Computed values

At the SCAN level, a (11-20)-oriented surface of VBaAsO$_6$ [P312] (7.5 Å thick film) (remark: doubtful: it includes the strain energy of another functional's geometry) shows a surface formation energy of 0.63 J m⁻².
At the MACE-MPA-0 (machine-learned potential) level, Ni$_6$MgP$_4$ [P-6m2] shows a formation enthalpy of -0.53 eV/atom.
According to DFT-LDA, the (110) surface of LiAlSe2 [I-42d] (6.2 Å film) has an ionization energy of 6.10 eV.
At the GGA-PBEsol level, Ta$_2$ZrC [Cmmm] shows a calculated bandgap energy of 0.00 eV.
At the HSEsol level, a (100)-oriented surface of AgYSi [Pnma] (14.1 Å thick film) shows an average DOS within approximately ±0.2 eV of the Fermi level of 0.213 states/eV per atom.
At the GGA-PBEsol level, the neutral point defect $\mathrm{Mo_{Ta}}$ in Mo$_7$Ta [P4/mmm] (32-atom host supercell) shows an average DOS within approximately ±0.4 eV of the Fermi level of 0.571 states/eV per atom.
At the GGA-PBEsol level, Sc$_4$SiGe$_3$ [Cm] shows a formation enthalpy of -0.90 eV/atom.
At the r²SCAN level, the neutral point defect $\mathrm{Rh_{i}}$ in Pt$_3$RhSr$_2$Si$_4$ [P-4m2] (30-site supercell, all Δμ = 0 relative to the elemental phases) shows a defect formation energy of 1.92 eV.
According to r²SCAN, a neutral Ni vacancy (site 4 of 4) in CoPd3Ni4 [Pm] (32-atom cell, from the pure elements) has a defect formation energy of 1.21 eV.
According to HSE, a neutral Cu-on-Al antisite (next to 11 Al, 2 Cu and 2 Ru) in RuIrCu2Al8 [C222] (36-atom cell, from the pure elements) (remark: doubtful: it includes the strain energy of another functional's geometry) has a defect formation energy of 0.98 eV.
At the r²SCAN level, the neutral point defect $\mathrm{Vac_{Co}}$ in TaCo$_2$LaBa$_2$O$_8$ [P4/mmm] (28-atom host supercell) shows an average outward displacement of the defect's nearest neighbors of 0.197 angstrom and a maximum host-atom displacement of 0.291 angstrom.
At the GW (G0W0@HSE06) level, Ag2CdGeS4 [Pmn21] shows a calculated bandgap energy of 1.98 eV. When Ag2CdGeS4 (orthorhombic) is measured, the band gap is 2.32 eV.